Simulation summary

When the neutral Zn self-interstitial (Znᵢ) in magnesium cadmium zinc oxide (Mg₂CdZn₅O₈) [P3m1, #156] (cell size N_atoms = 48) is calculated with B3PW91 (remark: doubtful: the step to a band edge, which was taken from another method's bands, may not hold here), the theoretical max. energy gap near EF is 1.768 eV and the theoretical HOMO-LUMO gap is 1.768 eV.

When Hf4MnFe3 [P4/mmm] is calculated with DFT (PBEsol) (remark: without LO-TO splitting), the top zone-centre optical mode is 253 cm-1.

When a neutral vacant Te site (Va_{Te}) (site 4 of 5) in InSb₃SeTe₅ [R3m, #160] (cell size N_atoms = 40) is calculated with rev-vdW-DF2, the electronic density of states near the Fermi level (within about 0.4 eV) is 0.225 states/eV per atom.

We ran r2SCAN meta-GGA on a (010)-oriented surface of Sc₂IrCoGa₄ intermetallic [Amm2, #38] (8.1 Å thin film) and found that its γ_surf is 1.7 J/m².

We ran r2SCAN+D4 on the (112̄0) InGa₃P₃As surface [R3m, #160] (5.9 Å thin film) and found that its conduction band minimum below the vacuum level is 4.8 eV.

When a two-dimensional crystal of Ac₂SiBr₂ [P3̄m1, #164] (1L) is calculated with N12, the ionisation energy is 4.5 eV.

When Ti₄Pd₂SiGe₃ [Amm2, #38] is calculated with DFT-LDA, the average volume per atom is 15 Å³ per atom.

We ran MACE-MPA-0 (machine-learned potential) on iridium bismuth oxide (IrBiO₄) [P2₁/c, #14] and found that its frequency of the lowest Γ-point optical mode (negative values denote imaginary frequencies) is 41.86 cm-1.

When FeCo₈ intermetallic [I4/mmm, #139] is calculated with MEAM (force field), the elastic constant C44 is 111.9 GPa, the isotropic Poisson ratio (VRH) is 0.318, the aggregate compressional wave velocity VP is 6.010 km s⁻¹, the speed of sound (shear waves, polycrystal) is 3.107 km s⁻¹ and the ΘD (elastic) is 463.2 K.

We ran DFT (PBEsol) on a (110)-oriented surface of TiVRhGa intermetallic [F4̄3m, #216] (10.8 Å thin film) and found that its electronic density of states near the Fermi level (within about 0.2 eV) is 0.681 states/eV per atom, its near-EF spin polarization is 19.88 % and its largest on-site spin moment is 2.084 μB.

We ran OFR2 on beta-MgAgSb [P4/nmm] and found that its electronic density of states near the Fermi level (within about 0.4 eV) is 0.160 states/eV per atom.

When S on the As site (S_{As}) (site 3 of 5) in In₃Al₃PAs₅ [Pm, #6] (1 of 10 replaced) is calculated with r2SCAN meta-GGA, the a-axis lattice constant is 7.161 angstrom, the lattice parameter b is 4.117 angstrom, the lattice parameter c is 10.19 angstrom, the average nearest-neighbor distance at the 4-coordinate dopant site is 2.583 angstrom and the change in average atomic volume is -0.220 %.

We ran PET-OMAD-S (machine-learned potential) on a (100)-oriented surface of zirconium tungsten germanide (Zr₂WGe₂) [P4/mbm, #127] (10.2 Å thin film) and found that its γ_surf is 2.3 J/m².

When a (100)-oriented surface of Sc₂Ni₂In intermetallic [P4/mbm, #127] (10.6 Å thin film) is calculated with r2SCAN meta-GGA, the theoretical band gap is 0.0 eV.

We ran r2SCAN+D3(BJ) on a neutral vacant Y site (Va_{Y}) in yttrium iridium platinum silicide (Y₂Ir₃PtSi₄) [P4̄m2, #115] (pure-element reservoirs, 30-atom supercell) and found that its energy of formation is 4.9 eV.

When a (001)-oriented surface of TiNiAl₂ intermetallic [Cmcm, #63] (9.4 Å thin film) is calculated with DFT (PBEsol), the electronic density of states near the Fermi level (within about 0.2 eV) is 0.891 states/eV per atom.

We ran OFR2 on a neutral vacant Hf site (Va_{Hf}) (7-fold site) in Hf₅Sn₄ intermetallic [P6₃/mcm, #193] (supercell of 36 atoms, under hafnium-rich conditions) (remark: doubtful: it includes the strain energy of another functional's geometry) and found that its energy of formation is 1.9 eV.

When L21 FeCo₂Ge is calculated with GAM (remark: doubtful), the near-EF spin polarization is -46.77 %.

We ran DFT (PBEsol) on IrNi3Se8 [P-3m1] and found that its electronic density of states near the Fermi level (within about 0.4 eV) is 0.458 states/eV per atom.

When a (110)-oriented surface of Ir₂ZnAl intermetallic [Fm3̄m, #225] (10.6 Å thin film) is calculated with r2SCAN meta-GGA, the vacuum work function is 5.0 eV.

We ran DFT (PBEsol) on Pd on the Au site (Pd_{Au}) (14-fold site) in LaScAu₄In₂ intermetallic [R3̄m, #166] (1 of 16 replaced) and found that its ΔE_sub is -0.2 eV.

When Sb on the S site (Sb_{S}) (site 2 of 2) in scandium indium sulfide (ScIn₃S₆) [R3, #146] (1 of 18 replaced) is calculated with r2SCAN meta-GGA, the ΔE_sub is 2.9 eV.

We ran AK13 on Hf₄Se₅S₃ [Pm, #6] and found that its theoretical band gap is 1.2 eV.

When Si substituting for Ge in Sc4Ir7Ge6 [Im-3m] (1 in 12) is calculated with MS-B86bl, the electronic density of states near the Fermi level (within about 0.4 eV) is 0.388 states/eV per atom.

We ran r2SCAN meta-GGA on Se on the S site (Se_{S}) (site 1 of 2) in Zr₆B₂CS₃ [P1̄, #2] (1 of 9 replaced) and found that its electronic density of states near the Fermi level (within about 0.4 eV) is 0.315 states/eV per atom.

When the (110) surface of Fe2Co [I4/mmm] (9.9 Å film) is calculated with EAM (force field), the γ_surf is 1.7 J/m².

We ran r2SCAN meta-GGA on monoclinic Ag₂CO₃ and found that its formation energy from the elements is -0.9 eV atom⁻¹. Measurements on it find a formation enthalpy of -506 kJ/mol (monoclinic, 298 K).

When a (010)-oriented surface of osmium telluride (OsTe₂) [Pnnm, #58] (16.0 Å thin film) is calculated with HSE06 hybrid DFT, the ionisation energy is 5.0 eV.

We ran PBEsol+DMFT on a neutral vacant S site (Va_{S}) (site 2 of 8) in tungsten molybdenum vanadium sulfide (WMo₂VS₈) [P3m1, #156] (cell size N_atoms = 36) and found that its largest long-lived d-shell local moment in the paramagnetic state is 0.679 μB and its largest instantaneous d-electron local moment is 1.876 μB.

When the (010) surface of MgZn2Te3 [Cc] (6.6 Å film) is calculated with optPBE-vdW, the theoretical band gap is 1.9 eV.

When Br on the S site (Br_{S}) (site 4 of 4) in zirconium tin sulfide (ZrSn₃S₈) [P3̄m1, #164] (1 of 24 replaced) is calculated with TASK (remark: doubtful: the moment doesn't fit the electron count, so bands are partly filled on this k-mesh), the net spin magnetization integrated over the cell is 0.579 μB and the largest on-site spin moment is 0.054 μB.

We ran DFT-LDA on a two-dimensional crystal of HfPtS₃Se [Pm, #6] (1L) and found that its conduction-band effective mass is 0.38 mₑ.